DFT results

SnS2 (space group I4/mcm); r2SCAN+rVV10; bulk elastic modulus: 61 GPa [experimental value: SnS2 (P-3m1): bulk modulus 27.9 GPa]
Ga<sub>2</sub>GeNi<sub>2</sub> (space group P-3m1, No. 164); r2SCAN; bulk elastic modulus: 132 GPa